Calculated properties

We ran PET-MAD-S 1.6 (machine-learned potential) on Cs4KNaAt6 (C2/m) (remark: doubtful: it relaxed to a cell whose proportions differ from the given one's by over 8%) and found that its formation energy is -1.5 eV/atom. When NiAs-type BaO (P63/mmc) is calculated with DFT (r2SCAN), the formation energy is -2.8 eV/atom. Measurements on BaO (Fm-3m) find a formation enthalpy of -133.4 kcal/mol (heat of oxidation per mole of metal). We ran MACE-MPA-0 (machine-learned potential) on KAlO2 (I-42d) and found that its formation energy is -2.7 eV/atom. Experiment gives KAlO2 (Pbca) a formation enthalpy of -1141 kJ/mol (298 K). We ran rVV10 on Fe4Nb (I4/mmm, no. 139) (remark: doubtful: it includes the strain energy of another functional's geometry) and found that its formation energy is 0.0 eV/atom.